compound, symmetry, system, method, remark, electronic density of states near the Fermi level (within about 0.4 eV) [states/eV per atom], spin polarization near the Fermi level [%], cell spin magnetic moment [μ_B], largest local magnetic moment (spin contribution) [μ_B]
MnFe4, R-3m, "copper substitutional on manganese, 1 out of 7", r2SCAN, doubtful: the cell isn't fully relaxed, 0.874, -45.35, 93.84, 3.227